Simulation summary

MS0 predicts that Si on the Ge site (Si_Ge) in ZrCuGeAs (space group No. 129) (doped with 12.5% silicon) has an electronic DOS in a window of about ±0.4 eV centered on the Fermi energy of 0.173 states/eV per atom.
r2SCAN gives P on the Se site (P_Se) in BeCu₂GeSe₄ (space group No. 121) (1-in-16 replacement) a unit cell dimension a of 5.350 angstrom, a c lattice constant of 11.24 angstrom, a mean distance between the dopant and its 4 nearest neighbours of 2.220 angstrom and a lattice volume change on a per-atom basis of -0.967 %.
r2SCAN gives a neutral Zn-on-Ca antisite (Zn_Ca) (9-fold site) in Ca₃Ni₂Zn₂Sb₄ (space group No. 164) (33-atom supercell, elemental reference states) a defect formation enthalpy ΔH_f of 2.9 eV.
r²SCAN+SOC gives a neutral As vacancy (next to 4 Ga) in InGa3N2As2 (space group Pm) (32-atom cell, from the pure elements) (remark: doubtful: it includes the strain energy of another functional's geometry) a defect formation enthalpy ΔH_f of 1.2 eV.